First-principles data

Task: estimate the PBEsol result for tetragonal BaNiGe (101) (P4/nmm, no. 129) (slab thickness = 11.3 Å).
Answer: surface energy σ 0.7 J/m²